DFT results

Crystal & Space group & Functional & Result & measured \\
\hline
Ca4Al2Si2O11 & Cc & DFT (r2SCAN) & density 3.62 g/cc; E_hull (compound itself excluded from the hull) 35 meV per atom; cohesive energy 6.24 eV per atom & - \\
hexagonal yttrium indium oxide & P6_3cm & r²SCAN+rVV10 & density 6.02 g/cc; E_hull (compound itself excluded from the hull) 4 meV per atom; cohesive energy 6.02 eV per atom & - \\
AlB2-type tantalum diboride & P6/mmm & DFT (r2SCAN) & density 12.30 g/cc; E_hull (compound itself excluded from the hull) 66 meV per atom; cohesive energy 7.42 eV per atom; density of states at the Fermi energy 0.32 per eV per atom & density 12.6 g/cm³ (AlB2 type, X-ray density), cohesive energy 7.37 eV per atom (hexagonal, atomization energy from thermochemical data at 298 K) \\
TlPb4Se5 & I4/m & DFT (r2SCAN) & density 8.13 g/cc; E_hull (compound itself excluded from the hull) 20 meV per atom; cohesive energy 3.19 eV per atom; density of states at the Fermi energy 0.27 per eV per atom & - \\
SrVS3 & Cmc2_1 & DFT (r2SCAN) & density 3.36 g/cc; E_hull (compound itself excluded from the hull) 75 meV per atom; cohesive energy 4.61 eV per atom & - \\
Sc6RhTe2 & P-62m & DFT (r2SCAN) & density 5.26 g/cc; E_hull (compound itself excluded from the hull) 0 meV per atom; cohesive energy 4.66 eV per atom; density of states at the Fermi energy 0.91 per eV per atom & - \\
AsHS2 & Cc & DFT (r2SCAN) & density 2.63 g/cc; E_hull (compound itself excluded from the hull) 13 meV per atom; cohesive energy 2.93 eV per atom & - \\
MnCo2Ga3 & P4/mmm & DFT (r2SCAN) & density 8.52 g/cc; E_hull (compound itself excluded from the hull) 51 meV per atom; cohesive energy 3.71 eV per atom; density of states at the Fermi energy 0.44 per eV per atom & - \\
Cd3ZnS4 & I-42m & r²SCAN+rVV10 & density 4.70 g/cc; E_hull (compound itself excluded from the hull) 8 meV per atom; cohesive energy 3.07 eV per atom & - \\
Mg2SnF6 & P-31m & r²SCAN+rVV10 & density 3.89 g/cc; E_hull (compound itself excluded from the hull) 66 meV per atom; cohesive energy 4.70 eV per atom & - \\
Bi4AsSe7 & P-3m1 & rev-vdW-DF2 & density 7.26 g/cc; E_hull (compound itself excluded from the hull) 56 meV per atom; density of states at the Fermi energy 0.29 per eV per atom & - \\
Y2CoIn8 & P4/mmm & DFT (r2SCAN) & density 7.61 g/cc; E_hull (compound itself excluded from the hull) -1 meV per atom; cohesive energy 3.31 eV per atom; density of states at the Fermi energy 0.37 per eV per atom & - \\
MgIn2Se2S2 & R-3m & r²SCAN+rVV10 & density 4.43 g/cc; E_hull (compound itself excluded from the hull) 9 meV per atom; cohesive energy 3.65 eV per atom & - \\
Ti3Cu2 & I4/mmm & DFT (r2SCAN) & density 6.10 g/cc; E_hull (compound itself excluded from the hull) 56 meV per atom; cohesive energy 4.44 eV per atom; density of states at the Fermi energy 1.11 per eV per atom & - \\
Hf4CN3 & R-3m & DFT (r2SCAN) & density 13.50 g/cc; E_hull (compound itself excluded from the hull) 22 meV per atom; cohesive energy 7.71 eV per atom; density of states at the Fermi energy 0.26 per eV per atom & - \\
ThHf2N4 & Cmcm & r²SCAN+rVV10 & density 11.60 g/cc; E_hull (compound itself excluded from the hull) -46 meV per atom; cohesive energy 7.53 eV per atom; density of states at the Fermi energy 0.02 per eV per atom & - \\